Computed values

DD-PBE0 on HSE06 geometries gives a S-on-O substitution neighboring a F-on-O substitution in monoclinic HfO2 (P2_1/c) (charge 0, spin 1/2, on the O site with 3 Hf at a mean 2.08 Å and the O site with 3 Hf at a mean 2.08 Å, about C1 symmetry, nucleus: Hf with 7 O at 2.05 to 2.26 Å, 3.17 Å from the atom with the most spin) (remark: hardly checked against measurements for such a metal; this charge is never the stable one; the orbital term is left out, and may be large; the isotropic part lacks core polarization) an A_iso(¹⁷⁷Hf) of -18.6 MHz and an axial part (A∥ − A_iso)/2 of the ¹⁷⁷Hf hyperfine tensor of 4.86 MHz. DD-PBE0 on HSE06 geometries gives a C-on-O substitution neighboring a C-on-O substitution in HfZrO4 (Pc) (polar orthorhombic phase, Hf and Zr in alternate (001) planes, charge -1, spin 1/2, on the O site with 2 Hf and 2 Zr at a mean 2.19 Å and the O site with 2 Hf and 2 Zr at a mean 2.19 Å, about C1 symmetry, nucleus: Hf with 6 O at 2.04 to 2.28 Å and 1 C at 2.48 Å, 3.55 Å from the atom with the most spin, mean of 2 alike) (remark: hardly checked against measurements for such a metal; this charge is never the stable one; the orbital term is left out, and may be large; the isotropic part lacks core polarization) an A_iso(¹⁷⁷Hf) of 78.4 MHz and an axial part (A∥ − A_iso)/2 of the ¹⁷⁷Hf hyperfine tensor of 5.55 MHz. DFT-HSE06 gives a N-on-O substitution neighboring a B-on-Si substitution in zircon-type HfSiO4 (charge +3, spin 1/2, about C1 symmetry, nucleus: Hf with 8 O at 2.00 to 2.43 Å, 3.32 Å from the atom with the most spin) (remark: the isotropic part lacks core polarization) an A_iso(¹⁷⁷Hf) of 19.8 MHz and an axial part (A∥ − A_iso)/2 of the ¹⁷⁷Hf hyperfine tensor of 2.71 MHz.